Simulation summary

Si–Si(O) dimer bearing H2N– (left) and –OH (right) groups and subjected to +0.5% strain / VASP (PBE, initial state) / O 1s shift: -0.15 eV / Si 2p shift of the right atom: 0.56 eV
H3CO–Si–O–Si(CH2)–NH2 dimers at +2% strain / VASP (PBE, half hole) / O 1s shift: 0.14 eV / Si 2p shift of the right atom: 1.39 eV
oxygen-bridged dimer H2N–Si–O–Si(NH)–H at an applied strain of +1.5% / r2SCAN ΔSCF with a full core hole / O 1s shift: -0.58 eV / Si 2p shift of the left atom: 1.40 eV / Si 2p shift of the right atom: 1.52 eV